compound & space group & case & theory & calculated bandgap [eV] \\
\hline
Mg$_{4}$Pd$_{6}$SnPb & C2/m, no. 12 & - & HSE & 0.00 \\
Hf6ZrTiP2 (hafnium zirconium titanium phosphide) & P4/mmm & - & HSE & 0.00 \\
Ba$_{2}$AgNiSb$_{2}$ & P$\bar{6}$m2, no. 187 & - & PBEsol+DMFT & 0.00 \\
Sn$_{4}$Zn$_{2}$Se$_{5}$Te & P3m1, no. 156 & - & r²SCAN & 0.24 \\
Cu$_{8}$Si & I4/mmm, no. 139 & - & vdW-DF & 0.00 \\
Ru$_{2}$NiAgAl$_{6}$ & Amm2, no. 38 & - & HSE & 0.00 \\
Y$_{2}$Pt$_{3}$PdAl$_{2}$ & P3m1, no. 156 & uniaxially strained by -0.5% along [0001] & HSE & 0.00 \\
SnGePb$_{10}$ & P3m1, no. 156 & - & MS2 & 0.00 \\